formula & symmetry & case & functional & result \\
\hline
CeNiGa$_{6}$(001) surface & P4/mmm & terminated by a half layer of Ce, with Ga beneath & DFT (r2SCAN) & perpendicular relaxation of the outermost cerium atoms away from the slab's central plane -0.41 Å \\
BaZnP2O7 & P-1 & Zn on Ba's site & r2SCAN with HSE06 band edges & PL band width W(300 K) for hole capture by the -1 state 0.78 eV \\
boron nitride (BN) & F-43m & C-for-N substitution paired with a Mg-for-B substitution & DFT (r2SCAN) & acceptor ionization energy (-/0) 1.13 eV; (2-/-) thermodynamic transition level above the valence band edge 3.53 eV \\
HgBeSe2 & Pna21 & Hg on Se's site, site 4a at 0.11 0.15 0.6 & r2SCAN with HSE06 band edges & acceptor ionization energy (-/0) 1.90 eV; (-/0) thermodynamic transition level below the conduction band edge 0.01 eV \\